{"formula": "NaNbS2", "sg": "P63/mmc", "case": "on the lattice of NaNbSe2", "xc": "DFT (PBE)", "theoretical band gap [eV]": 0.34}